Calculated properties

| formula | symmetry | system | method | remark | result |
|---|---|---|---|---|---|
| amorphous SiO2 | - | reaction Si-O + HBr → Si-Br + H-O of one molecule with one Si-O bond, at one 1.61 Å bond picked as typical, with the attacked Si bonded to 4 O, and the leaving O to 2 Si at an angle of 158° to the bond | transition-state theory on r²SCAN+rVV10 | not checked against measurements; a learned potential made the glass; rough, as the saddle's unstable mode wasn't resolved; no tunnelling or back reaction | log10 of the prefactor in s⁻¹ (including the zero-point term, 900 °C) 11.4 |
| InGaZnO4 (amorphous, low density, 5.24 g/cm³) | - | O atom (bonded to 1 In, 1 Ga and 1 Zn; 3.94 Å from the defect) at interstitial H (charge -1; as H on metal; nearest metals Ga at 1.6 Å, Zn at 1.7 Å, In at 3.3 Å, Ga at 3.4 Å and In at 3.4 Å) | HSE06 on r²SCAN geometries | such values missed their lab check; a learned potential made the glass; usually not the lowest form at this charge | quadrupole coupling C_Q of ¹⁷O 5.01 MHz |
| bare Ru(0001) slab | - | surface Ru atom (bonded to 9 Ru, and to F of the adsorbate; level with the adsorbate-free surface's top heavy atom; one of 9 alike) beside reacted ClF3 (split into Cl (on Ru) and 3 × F (on Ru)), adsorption density 0.99 nm⁻² | RPBE ΔSCF on r²SCAN+rVV10 geometries | its lab check passed, but had no case like this; other products may be lower | core-level Ru 3d5/2 binding energy (from the Fermi level, calibrated to one measured line) 279.74 eV; core-level Ru 3d5/2 binding-energy shift (relative to the substrate's own line) -0.26 eV |
| Si(100)-(2×1), with one OH and one H on each dimer, and every OH on the same side of the row | - | band of the Si-O stretch of O bonded to Hf and Si (mixed with the Hf-O stretch of O bonded to Hf and Si; one mode per cell) at the reacting site after the step O-H* + Hf(NEtMe)4 → O-Hf(NEtMe)3* + HNEtMe, 1.2 nm² cell | PBEsol | the product may have lower forms | harmonic wavenumber 937 cm-1 |
| unsupported (101) nanosheet comprising 3 cationic layers of orthorhombic Pbcn-HfO2 | - | hkl relative to a 4.9 Å × 5.7 Å × 5.2 Å cell, unpassivated | r²SCAN+rVV10 | not checked against measurements; the film left that phase as it relaxed, and what it became depends on the search | spacing between cation layers 1 and 2 (counted from the surface, mean of both faces) 1.666 Å |
| bare RuAl(110) surface | - | B atom (in BCl2; bonded to 2 Cl, and to 2 Ru of the surface) of reacted BCl3 (split into BCl2 (on Ru) and Cl (on Al and Ru)), adsorption density 1.00 nm⁻² | r²SCAN ΔSCF on r²SCAN+rVV10 geometries | not checked against measurements; other products may be lower | core-level B 1s binding-energy shift (relative to B bonded to 3 Cl in gaseous BCl3, after adding the adsorbate-free surface's work function) -4.66 eV; initial-state part of the B 1s shift (relative to B bonded to 3 Cl in gaseous BCl3, after adding the adsorbate-free surface's work function) -1.12 eV; final-state (screening) part of the B 1s shift (relative to B bonded to 3 Cl in gaseous BCl3, after adding the adsorbate-free surface's work function) -3.54 eV |
| gamma-indium monoselenide | - | substitutional Br on the Se site (Br_Se), substitutional site 3a, coordination number 3 with In ligands, mean bond length at the site 2.65 Å | r²SCAN+rVV10 with HSE06 band edges + a hydrogenic model with r²SCAN's band mass | this method missed its lab check | transition level above valence band (+1/0) 1.14 eV; transition level below conduction band (+1/0) 0.02 eV |
| beta-Si3N4 | P63/m | Ti on Si's site, charge -1, spin 1/2, about Cs symmetry, nucleus: N with 2 Si at 1.67 Å and 1 Ti at 1.94 Å, 1.94 Å from the atom with the most spin | r²SCAN on HSE06 geometries | in a test radical the isotropic part was over 25% off the all-electron value | isotropic ¹⁴N hyperfine coupling a -3.58 MHz; axial ¹⁴N hyperfine coupling b (A∥ = a + 2b) -0.71 MHz |
| Mo(110) (clean surface) | - | reaction [C5H7O2]* + Mo(NMe2)4 → NMe2* + [C5H7O2]Mo(NMe2)3* (Mo(NMe2)4 = tetrakis(dimethylamido)molybdenum) at a full inhibitor layer of acetylacetone (enol) (bound by Hacac → C5H7O2* + ½ H2; 3.3 per nm²), 1.54 nm² supercell, gas pressure 10 Pa | transition-state theory on optB88-vdW//r²SCAN+rVV10 | not checked against measurements; from a constrained structure, not a true saddle; the final products' energy is unknown; with estimated vibrations | log10 of the net rate per site in s⁻¹, ignoring competing reactions (150 °C) -50.5; log10 of the net rate per site in s⁻¹, ignoring competing reactions (250 °C) -41.9; log10 of the net rate per site in s⁻¹, ignoring competing reactions (350 °C) -36.0 |
| α-alumina | R-3c, rhombohedral | vacancy–Si complex (V_Al–Si_Al), charge -1, spin 1/2, about C1 symmetry, nucleus: O with 3 Al at 1.77 to 1.84 Å, 2.7 Å from the atom with the most spin | HSE06 | - | principal ¹⁷O hyperfine value (smallest in size) 0.13 MHz; principal ¹⁷O hyperfine value (middle in size) 0.16 MHz; principal ¹⁷O hyperfine value (largest in size) -13.9 MHz; core-polarization part of the isotropic ¹⁷O hyperfine coupling 3.56 MHz |
| gas-phase reaction In(NH2)2(NMe2) → In(NH2)2 + NMe2 | - | - | PBE0-D3(BJ) | - | In-N distance to the leaving ligand in the reactant 2.014 Å; total Wiberg-Mayer bond order to the leaving ligand 0.86; relaxed force constant of the bond that breaks 292 N/m; Bader charge on the leaving ligand in the reactant -0.54 e; electronic dissociation energy to unrelaxed fragments 240 kJ/mol |
| the aqueous equilibrium [ScF(H2O)5]²⁺ + F⁻ ⇌ [ScF2(H2O)4]⁺ + H2O | - | - | r²SCAN-D4/SMD//B3LYP-D4 with no outer waters | the same calculation in ωB97M-V/SMD missed its lab check; the method's mean absolute error on like measurements is 8.8 log units | log10 of the binding constant at 25 °C 23.2 |